Q: What does r2SCAN+U give for Sc3MoO6 (space group R-3)?
A: The specific isochoric heat capacity c_v at T = 298 K is 0.580 kJ/(kg K).